DFT results

compound & system & functional & largest C-Ga-N angle [degrees] \\
\hline
gaseous GaMe3(NHMe2)⁺ & doublet, cation of: (dimethylamine)trimethylgallium & ωB97X-D3(BJ) & 108 \\